Computed values

| crystal | space group | system | functional | result |
|---|---|---|---|---|
| rhombohedral Al2AsP | #166 | - | GFN1-xTB (tight binding) | shear modulus (Hill average) 22.97 GPa; Young's modulus (Hill average) 60.23 GPa; elastic constant C11 78.54 GPa; elastic constant C12 32.95 GPa; elastic constant C13 33.30 GPa; elastic constant C33 135.7 GPa |
| orthorhombic CdCs2SSe | #46 | - | r2SCAN+D3(BJ)-ATM | formation energy -1.24 eV per atom |
| rhombohedral Al2As5GaIn2 | #160 | - | r2SCAN+D3(BJ)-ATM | hole mass (harmonic mean over directions) 0.152 m_e |
| cubic F3InV | #221 | (111) plane strained biaxially by -3% | WC | largest spin moment on one atom 2.138 μB; energy relative to the unstrained cell 3.326 meV/atom; mean in-plane stress, positive in tension -1.501 GPa |